Relaxed structures from a DFT study of As on Ga's site near the interface of Al2O3 on As-terminated In0.5Ga0.5As(001)

They can include metastable forms and reference structures, such as a clean host or a free molecule. Learned potentials proposed many of the starting structures, and made any amorphous part.

A periodic cell (Al116As113Ga47H8In48O162, charge -2), relaxed in HSE06:
494
Lattice="11.849 11.7451 0 -11.849 11.7451 0 -0.5169 -0.4714 31.2563" pbc="T T T"
As 3.928 4.69 0.027
As 0.934 12.412 0.244
As 7.963 13.792 0.237
As 4.173 16.426 0.213
As -3.671 19.627 0.205
As -3.67 7.629 0.302
As -10.8 12.424 0.286
As -1.23 4.717 0.396
H 5.235 5.374 0.381
As -3.002 13.472 0.413
As -1.065 16.724 0.374
H 5.276 17.458 0.394
As 0.593 6.417 0.477
As 0.824 18.341 0.519
As -8.27 9.378 0.648
As 3.475 9.361 0.617
As 9.713 9.767 0.627
As -2.165 9.545 0.693
In -5.51 14.4 1.129
In -0.35 14.383 1.431
In -5.956 8.678 1.549
In 5.805 8.705 1.529
In 0.039 2.712 1.57
Ga 2.684 11.471 1.621
Ga -8.969 11.539 1.651
In 5.753 14.646 1.674
Ga -2.834 17.793 1.721
Ga 2.643 5.729 1.769
Ga 8.59 11.745 1.769
Ga -2.807 5.832 1.901
In -0.087 8.519 1.896
Ga -3.059 11.598 1.904
In -0.059 20.409 1.905
Ga 2.667 17.387 1.958
As -4.359 16.183 2.739
As -7.401 13.126 2.886
As 4.158 13.026 3.034
As -4.442 4.339 3.148
As 4.213 7.158 3.13
As 10.155 13.112 3.133
As 7.3 10.138 3.187
As 1.37 15.72 3.194
As 4.241 18.903 3.181
As 1.532 4.089 3.252
As -4.498 10.079 3.265
As 1.43 10.084 3.318
As -10.322 10.154 3.299
As -1.642 13.057 3.446
As -1.64 7.19 3.536
As -1.65 19.026 3.451
In -5.995 17.35 4.435
In -6.123 11.612 4.615
In 5.712 11.617 4.634
Ga -8.804 14.424 4.558
Ga 8.746 14.522 4.611
Ga 2.866 8.583 4.659
Ga 8.717 8.708 4.75
In 11.681 11.587 4.663
As -3.225 14.498 4.735
Ga 2.858 14.459 4.657
In -0.096 17.313 4.662
In 5.75 17.427 4.702
Ga 2.85 20.336 4.69
In -0.037 5.548 4.759
Ga -3.127 8.646 4.807
In -0.122 11.501 4.872
As -7.649 10.1 6.142
As 4.199 10.094 6.144
As -10.296 13.017 6.067
As 7.368 13.045 6.097
As -7.5 15.902 6.078
As 1.463 18.843 6.138
As -4.513 18.861 6.07
As -1.747 4.175 6.178
As -4.506 7.136 6.201
As 1.544 7.088 6.164
As 10.106 10.152 6.189
As 1.561 12.977 6.204
As -1.718 15.917 6.205
As 4.203 15.909 6.166
As -1.727 10.029 6.297
As -4.44 12.821 6.274
In -0.07 2.705 7.56
Ga 2.929 5.607 7.558
Ga -3.107 5.675 7.639
In -6.082 8.633 7.643
In 5.802 8.6 7.581
Ga -9.027 11.539 7.61
Ga 8.733 11.603 7.613
In -6.005 14.421 7.627
In -0.097 14.416 7.625
In 5.802 14.466 7.638
Ga -3.142 17.448 7.595
Ga 2.814 17.392 7.604
In -0.138 20.345 7.586
In -0.08 8.517 7.653
Ga 2.878 11.514 7.684
Ga -3.095 11.436 7.766
As 1.502 4.195 9.047
As -4.479 4.218 9.114
As -1.736 7.115 9.137
As 4.213 7.117 9.056
As 1.478 10.044 9.123
As -10.398 10.066 9.085
As 7.381 10.098 9.066
As -7.648 12.996 9.107
As -1.721 12.994 9.11
As 4.227 13.004 9.148
As 10.139 13.037 9.06
As 1.451 15.943 9.093
As -4.467 15.96 9.095
As -1.759 18.901 9.078
As 4.165 18.868 9.071
As -4.485 10.015 9.198
Ga -3.067 2.756 10.53
In -0.138 5.606 10.542
Ga -9.015 14.485 10.544
Ga -3.075 14.501 10.536
In -0.188 17.394 10.536
Ga 2.805 20.313 10.546
In -0.146 23.295 10.537
Ga 2.843 8.544 10.552
Ga -3.101 8.583 10.638
In -6.056 11.548 10.61
In -0.126 11.531 10.57
In 5.83 11.534 10.604
Ga 2.827 14.494 10.563
In -6.089 17.414 10.565
In 5.736 17.42 10.569
Ga -3.11 20.398 10.559
As 1.421 7.094 12.012
As -7.639 10.003 12.008
As 4.237 9.999 12.006
As 10.118 10.122 12.047
As -10.43 13.066 11.999
As -4.444 13.085 12.029
As 1.428 13.064 12.016
As 7.42 13.083 12.029
As -4.506 18.913 12.011
As 1.396 18.853 12.008
As -1.715 4.148 12.063
As 4.175 4.196 12.066
As -4.522 7.125 12.054
As -1.722 10.103 12.07
As -1.729 15.908 12.06
As 4.166 15.944 12.079
Ga -9.026 11.54 13.325
Ga 2.842 11.534 13.325
Ga -3.152 5.629 13.434
Ga -3.157 17.406 13.417
Ga 2.721 5.613 13.508
In -0.133 8.588 13.502
Ga -3.05 11.67 13.499
Ga 8.806 11.675 13.505
In 5.834 14.524 13.548
Ga 2.703 17.367 13.504
In -0.153 20.349 13.494
In -0.126 2.725 13.614
In -6.07 8.588 13.597
In 5.796 8.585 13.597
In -6.016 14.53 13.55
In -0.132 14.482 13.607
As -10.408 10.197 14.825
As 1.458 10.192 14.825
As -7.676 12.957 14.805
As 4.178 12.955 14.81
As -1.841 7.097 14.87
As -4.418 10.219 14.899
As 7.44 10.219 14.903
As 4.034 18.829 14.947
As -1.843 18.85 14.874
As 4.046 7.083 14.95
As -4.515 4.355 15.072
As -4.512 16.115 15.061
As -1.684 1.296 15.171
As 1.417 4.193 15.156
As -1.69 13.045 15.158
As 1.41 15.94 15.156
Ga -3.038 8.731 16.311
Ga -8.98 8.825 16.286
Ga 2.877 8.823 16.295
Ga -3.034 20.479 16.321
In -6.196 11.504 16.374
In 5.66 11.502 16.374
Ga -9.038 14.224 16.433
Ga 2.805 14.222 16.435
Ga -3.125 2.892 16.488
In -0.297 5.75 16.484
Ga -3.125 14.642 16.481
In -0.302 17.495 16.488
In 5.547 5.68 16.579
In -11.906 11.467 16.623
In -0.057 11.47 16.608
In 5.54 17.429 16.577
As -5.258 7.949 17.513
As 0.76 7.948 17.506
As 6.6 7.943 17.514
As 0.763 19.689 17.506
H 8.439 12.043 17.766
H -3.406 12.051 17.764
As -9.702 12.274 17.797
As 2.137 12.273 17.8
As -4.518 13.082 17.776
As 7.331 13.079 17.778
As -7.261 15.233 17.779
As 4.576 15.239 17.78
As -1.185 9.432 17.916
As -7.155 9.565 17.861
As 4.709 9.562 17.869
As -1.18 21.171 17.93
As -1.864 4.51 18.253
As -1.861 16.252 18.26
H 1.071 7.651 18.958
H 1.083 19.391 18.956
Al 3.012 3.953 19.438
Al 3.004 15.707 19.444
O 1.411 4.665 19.737
O 9.616 11.502 19.741
O -4.97 5.919 19.839
O -2.235 11.517 19.757
O 1.405 16.42 19.758
O -4.965 17.644 19.834
Al -0.163 3.75 19.854
Al 6.925 7.845 19.909
Al -4.937 7.864 19.912
Al -0.169 15.505 19.879
O -0.004 1.963 19.952
Al -3.214 5.735 19.981
O -0.012 13.72 19.96
Al -3.214 17.455 19.996
Al -10.278 12.799 20.074
Al 1.554 12.803 20.079
O -4.907 9.638 20.192
O 6.952 9.62 20.185
Al -4.385 13.497 20.202
Al 7.462 13.487 20.202
O -7.312 12.111 20.318
O 4.54 12.108 20.311
O -3.08 7.512 20.403
O -3.072 19.231 20.408
Al -1.446 1.056 20.496
O -2.718 2.337 20.52
O 3.82 5.178 20.548
Al -3.514 10.692 20.524
Al 8.342 10.673 20.515
Al -1.449 12.814 20.52
O -2.726 14.095 20.537
Al 5.637 10.826 20.618
O -9.103 14.243 20.634
O 2.742 14.242 20.625
O 3.819 16.93 20.551
Al -6.211 10.842 20.653
Al 4.495 13.722 20.744
O -5.745 14.548 20.717
O 6.099 14.54 20.706
Al -7.348 13.725 20.758
Al -6.38 5.77 20.879
Al 5.475 5.755 20.875
Al 2.132 5.854 21.025
O -4.717 11.926 20.97
O 7.137 11.909 20.954
Al 2.13 17.603 21.041
O -6.404 7.537 21.09
O 5.455 7.522 21.079
O -10.721 11.631 21.279
O 1.09 11.641 21.285
O 2.637 7.536 21.386
O 2.632 19.282 21.403
O -0.706 3.875 21.574
O -3.103 4.981 21.609
O 0.392 6.403 21.558
O -0.701 15.619 21.605
O -3.116 16.71 21.627
O 0.392 18.141 21.606
Al -2.03 8.278 21.672
Al -2.009 19.992 21.671
O -0.329 8.9 21.835
O -0.311 20.64 21.849
O -2.731 9.908 21.899
O 9.137 9.878 21.878
Al -2.519 3.338 22.005
Al -7.715 8.342 22.018
Al 4.146 8.326 22
O 4.731 10.045 22
O -7.112 10.058 22.034
Al -2.527 15.072 22.041
O -1.347 0.745 22.271
O -1.368 12.53 22.299
O -5.614 5.136 22.396
Al 1.076 7.872 22.351
Al -11.209 10.41 22.367
Al 0.604 10.417 22.376
O -5.621 16.886 22.404
Al 1.083 19.609 22.389
O 1.979 4.778 22.48
O -7.441 14.423 22.487
O 4.406 14.424 22.479
Al -5.675 15.085 22.468
Al 6.171 15.082 22.455
O 2.002 16.536 22.5
Al 0.179 5.011 22.598
O 7.79 14.31 22.638
Al 0.199 16.74 22.641
Al 2.716 3.221 22.744
O -4.062 14.307 22.681
Al 2.722 14.974 22.758
Al -3.937 5.909 22.926
Al -3.945 17.65 22.942
O -2.607 7.204 22.991
O -9.921 9.412 23.024
O 1.904 9.417 23.012
O -2.572 18.912 22.992
Al 9.732 10.854 23.224
Al -0.437 1.857 23.314
O 1.235 2.446 23.287
Al -2.168 10.882 23.264
Al -0.437 13.634 23.333
O 1.236 14.219 23.294
Al -7.066 10.998 23.606
Al 4.778 10.996 23.561
O -1.753 3.005 23.654
O -7.761 7.738 23.717
O 4.101 7.726 23.702
O 5.882 12.511 23.731
O -1.75 14.783 23.69
O -0.484 10.738 23.827
O -5.979 12.51 23.787
O -0.443 22.483 23.82
O 1.231 7.298 24.033
O 8.462 11.778 23.998
Al 7.463 13.238 24.009
O -3.4 11.832 24.077
O -8.322 12.284 24.124
O 3.53 12.278 24.103
Al -4.427 13.283 24.091
O 1.235 19.062 24.086
O -4.795 7.061 24.215
O 7.085 7.091 24.216
O -0.443 5.199 24.27
O 6.118 10.034 24.347
O -5.743 14.903 24.312
O 6.111 14.906 24.302
O -0.399 16.937 24.323
O -3.545 4.864 24.383
O -5.738 10.032 24.401
Al 4.634 13.695 24.439
O -3.561 16.618 24.413
Al 2.562 8.575 24.535
O -2.86 9.488 24.526
O 9.044 9.45 24.513
Al -7.226 13.709 24.476
O 3.216 3.328 24.602
Al -3.107 7.765 24.616
Al -9.28 8.588 24.565
O 3.229 15.056 24.609
Al -3.041 19.471 24.625
Al -6.483 7.185 24.785
Al 5.389 7.184 24.775
O 3.749 9.983 24.82
Al -1.898 4.287 24.882
O -8.105 9.988 24.856
Al 7.699 10.457 24.936
Al -1.896 16.076 24.911
O -0.035 1.409 24.984
Al -4.178 10.507 25.01
O 0.001 13.152 24.98
Al -5.182 4.634 25.105
Al 1.499 2.424 25.181
Al 1.532 14.144 25.202
Al -5.178 16.338 25.159
O 5.121 5.481 25.284
Al 0.803 6.088 25.266
O 5.099 17.223 25.26
Al 0.815 17.861 25.328
Al -11.979 11.476 25.397
Al -0.152 11.488 25.398
Al -8.843 11.476 25.673
Al 3.01 11.459 25.656
Al 3.573 4.647 25.806
O 7.885 13.41 25.8
Al 3.584 16.364 25.818
O 2.46 5.942 25.88
O -10.498 10.762 25.946
O 1.338 10.774 25.921
O -4.055 13.408 25.914
O 2.471 17.659 25.943
O -2.249 18.722 25.943
O -2.372 7.042 25.969
Al -6.561 9.851 26.02
Al 5.307 9.861 25.962
O 0.933 3.742 26.168
O -9.419 13.086 26.245
O 0.994 15.435 26.23
O -6.543 8.085 26.308
O 5.317 8.112 26.287
O 2.191 8.471 26.282
O 2.466 13.059 26.27
O 4.937 13.723 26.255
O -6.938 13.808 26.301
O 2.223 20.197 26.319
O -2.003 3.453 26.432
O -2.026 15.213 26.439
O -1.547 11.846 26.471
O 10.323 11.803 26.474
Al -2.338 1.673 26.601
O -4.793 10.268 26.633
O 7.101 10.253 26.567
Al -2.399 13.434 26.635
O 6.81 15.837 26.747
O 0.251 6.762 26.797
O 4.409 11.119 26.85
Al 6.547 14.077 26.764
O -5.028 15.831 26.806
O -7.45 11.151 26.865
O 0.303 18.48 26.904
Al -5.35 14.079 26.962
Al -1.28 7.577 27.193
O -0.746 9.286 27.228
Al 1.1 9.588 27.317
Al -1.266 19.31 27.259
O -0.692 21.008 27.262
O 3.35 3.912 27.447
Al 2.09 7.015 27.43
O 3.509 15.597 27.45
Al 1.143 21.317 27.357
Al -8.441 13.844 27.523
Al 3.488 13.778 27.542
Al 2.134 18.745 27.485
Al 1.108 3.734 27.916
Al -6.648 7.611 28.046
Al 5.175 7.651 28.021
Al 10.629 10.832 27.98
Al -1.269 10.85 27.971
Al 1.091 15.402 27.969
O 3.786 6.596 28.167
Al 7.707 10.01 28.22
Al -2.16 3.709 28.306
Al -5.095 4.836 28.349
O 8.481 8.472 28.287
Al -4.228 10.069 28.311
Al -2.196 15.493 28.297
O 3.819 18.269 28.255
O -2.483 1.936 28.363
O -5.275 6.565 28.419
O 6.576 6.648 28.414
O -11.392 11.144 28.385
O 0.422 11.151 28.351
O -2.548 13.736 28.374
O 6.889 13.758 28.425
Al -5.132 16.651 28.371
O -3.56 8.508 28.474
O 1.764 2.156 28.567
O -0.504 4.136 28.647
O 1.591 5.431 28.601
O 1.73 8.481 28.623
Al 4.739 11.201 28.622
Al -7.13 11.309 28.633
O 1.839 13.871 28.608
O -0.517 15.843 28.642
O -3.388 4.913 28.746
O -7.134 9.162 28.743
O 9.046 11.12 28.692
O -2.846 11.151 28.666
O -5.036 13.854 28.67
O 1.673 17.006 28.721
O 1.797 20.214 28.664
O -1.535 6.796 28.784
O 4.673 9.188 28.756
O -7.488 13.136 28.836
O -3.414 16.709 28.77
O -1.492 18.5 28.843
O 4.453 13.07 28.892
Al 3.544 5.014 28.982
O 6.548 11.15 28.978
Al 3.592 16.631 28.978
Al -3.436 6.875 29.095
O 2.947 11.048 29.144
O -5.355 11.247 29.053
O -6.545 15.966 29.122
Al -3.394 18.642 29.088
O -8.878 11.051 29.172
Al 7.981 12.535 29.196
O 5.422 15.828 29.209
Al -0.126 5.769 29.324
Al 1.52 12.199 29.345
Al -3.856 12.592 29.318
Al -10.304 12.232 29.352
Al -0.125 17.429 29.417
Al -8.753 9.293 29.581
Al 3.02 9.291 29.558
Al 5.659 14.092 29.7
Al -6.463 14.254 29.794
H -2.325 9.387 30.523
H -2.213 21.32 30.473
